Computed values

## orthorhombic Hf₂PbSrO₆ (space group Pmm2)
PBE+U results
remark: doubtful
harmonic mean of the directional hole effective masses: 1.701 m₀

## rhombohedral TiFe₂BaO₆ (space group R3), -1% axial strain in the [0001] direction
SCAN results
harmonic mean of the directional hole effective masses: 1.803 m₀
largest local spin magnetic moment μ_spin: 3.956 Bohr magnetons

## orthorhombic ordered GeS₀.₂₅Se₀.₇₅ (space group Pmm2)
LDA results
remark: doubtful
harmonic mean of the directional hole effective masses: 0.104 m₀

## tetragonal Zn₂Na₂CSe (space group P4mm), +2.4% uniaxial deformation along [001], cell otherwise fixed
vdW-DF-cx results
harmonic mean of the directional hole effective masses: 0.783 m₀

## orthorhombic Hf₂GeSiO₈ (space group Cmm2), sheared by +5.4% between the [001] and [100] axes
PBEsol results
harmonic mean of the directional hole effective masses: 2.054 m₀
strain energy per atom: 11.17 meV per atom
τ: 6.283 GPa

## CaNb2O6 (space group Pbcn), -0.75% biaxial strain in the (001) plane
LDA results
remark: doubtful
harmonic mean of the directional hole effective masses: 1.820 m₀

## orthorhombic NbCu₃Se₂S₂ (space group Cmm2), (001) plane strained biaxially by +1%
r²SCAN results
harmonic mean of the directional hole effective masses: 0.707 m₀
strain energy per atom: 1.191 meV per atom
mean in-plane stress σ_∥ (positive = tensile): 1.024 GPa

## In3GaSe3S (space group P3m1)
optB88-vdW results
harmonic mean of the directional hole effective masses: 0.182 m₀